Computed values

Al$_{2}$Rb$_{2}$AsP (P2/m, monoclinic), 1 + 1 superlattice
functional: HSE06
orientationally averaged effective hole mass (harmonic average): 0.451 m0

CsKRbAu3As2 (R-3m), 2 + 2 superlattice
functional: r2SCAN
orientationally averaged effective hole mass (harmonic average): 0.586 m0